{"compound": "Ge7 Se3 Sn1 Te5", "space_group": "Pm", "system": "S incorporated on the Te sublattice (site 2 of 5), 1 in 10", "method": "HISS", "theoretical widest gap near the Fermi level [eV]": 0.528, "theoretical gap between filled and empty levels [eV]": 0.528}
{"compound": "Al1 Fe1 La2 O6", "space_group": "R-3", "system": "neutral La-on-Fe antisite defect, 40-atom cell", "method": "HSE", "remark": "not the ground state", "theoretical widest gap near the Fermi level [eV]": 3.324, "theoretical gap between filled and empty levels [eV]": 3.324, "net spin moment of the cell [μB]": 3, "largest spin moment on one atom [μB]": 1.030}
{"compound": "Sn5S9Se", "space_group": "P3m1", "method": "DD-r2SCANH", "theoretical widest gap near the Fermi level [eV]": 1.859, "theoretical gap between filled and empty levels [eV]": 1.859}
{"compound": "In2Al2AsSb3", "space_group": "Cm", "system": "neutral As-on-In antisite (site 1 of 4), 48-atom cell", "method": "r2SCAN0", "theoretical widest gap near the Fermi level [eV]": 0.781, "theoretical gap between filled and empty levels [eV]": 0.781}
{"compound": "palmierite-type Ba3Nb2O8", "method": "HSE", "theoretical widest gap near the Fermi level [eV]": 6.215, "theoretical gap between filled and empty levels [eV]": 6.215}
{"compound": "TiO2(B)", "space_group": "C2/m", "system": "vanadium incorporated on the Ti sublattice (5-fold site), 1 in 12", "method": "DD-RSH-CAM", "theoretical widest gap near the Fermi level [eV]": 5.356, "theoretical gap between filled and empty levels [eV]": 5.356, "net spin moment of the cell [μB]": 1, "largest spin moment on one atom [μB]": 0.818, "lab value": "TiO2 (TiO2 (B), C2/m): band gap 3.0 eV (n-type)"}
{"compound": "F6 Ge1 Tl2", "space_group": "Fm-3m", "system": "O incorporated on the F sublattice, 1 in 24", "method": "r2SCANh", "remark": "doubtful: the cell's symmetry or starting geometry may have kept it from a lower structure", "theoretical widest gap near the Fermi level [eV]": 3.540}
{"compound": "At1 Br1 Mg1", "space_group": "C2/m", "system": "Al incorporated on the Mg sublattice, 1 in 12", "method": "HSE06+D3(BJ)", "theoretical widest gap near the Fermi level [eV]": 1.715, "theoretical gap between filled and empty levels [eV]": 0.864, "net spin moment of the cell [μB]": 1, "largest spin moment on one atom [μB]": 0.400}
{"compound": "Sc2GeO5", "space_group": "C2/c", "system": "neutral Sc vacancy (site 3 of 3), 48-atom cell", "method": "HSE", "remark": "doubtful: two programs disagree under PBEsol", "theoretical widest gap near the Fermi level [eV]": 3.434, "net spin moment of the cell [μB]": 3}
{"compound": "Bi1 Cs1 Li1 Tl1", "space_group": "R3m", "system": "Ge incorporated on the Bi sublattice, 1 in 8", "method": "HSE", "theoretical widest gap near the Fermi level [eV]": 0.528, "theoretical gap between filled and empty levels [eV]": 0.000}
{"compound": "Cr1 F4 Na2", "space_group": "P2_1/c", "method": "HSE", "theoretical widest gap near the Fermi level [eV]": 3.560, "theoretical gap between filled and empty levels [eV]": 3.560, "largest spin moment on one atom [μB]": 3.312}
{"compound": "Cd1 Ga1 In1 O4", "space_group": "Cm", "system": "H incorporated on the O sublattice (next to 2 Cd, 1 Ga and 1 In), 1 in 16", "method": "HSE", "theoretical widest gap near the Fermi level [eV]": 2.117, "theoretical gap between filled and empty levels [eV]": 0.000}